Calculated properties

amorphous InGaZnO4 (cooled at 270 K/ps), O atom (bonded to 1 In and 3 Zn; 3.48 Å from the defect) at interstitial H (charge -1; as a hydroxyl; nearest metals Zn at 2.4 Å, Ga at 2.4 Å, Ga at 2.5 Å, In at 2.7 Å and Zn at 2.7 Å)
functional: HSE06 on r²SCAN geometries
remark: such values missed their lab check; a learned potential made the glass; the structure isn't a minimum in HSE06; it may ionize in a larger cell; metals trap two of the electrons, and in HSE06 such forms are almost never as stable as charge +1; the sign means little, as η is near 1
C_Q(¹⁷O): -0.94 MHz